revPBE predicts that WMo2ReS8 [Pmm2] (+2% uniaxial strain along [100]) has a density of states within about 0.4 eV of the Fermi level of 0.263 states/eV per atom.